Calculated properties

A vacancy–magnesium defect pair (VO–MgTi) in tetragonal SrTiO3 [I4/mcm] (charge 0, on the O site with 2 Ti at 1.96 Å and 4 Sr at 2.76 Å) was studied in r²SCAN (remark: such values missed their lab check, which had only other elements), where its mean Sr 3d BE shift vs. defect-free bulk in the initial-state approximation (3 atoms 3.0 Å from the defect centre, lower-valued of 2 groups at this distance) equals -0.14 eV, its initial-state ΔEB(Sr 3d) w.r.t. perfect crystal (one atom at r = 3.0 Å from defect center, higher-valued of 2 site types at this r) equals -0.09 eV, its initial-state ΔBE(Ti 2p) vs. defect-free crystal (single atom at r = 3.1 Å from defect center) equals -0.42 eV, its initial-state Ti 2p core-level binding-energy shift relative to the perfect crystal, averaged over 2 atoms 3.9 Å from the defect center equals -0.22 eV, its initial-state ΔBE(Sr 3d) vs. defect-free crystal (single atom at r = 3.9 Å from defect center) equals 0.18 eV and its initial-state ΔBE(Ti 2p) vs. defect-free crystal (single atom at r = 4.8 Å from defect center) equals -0.22 eV.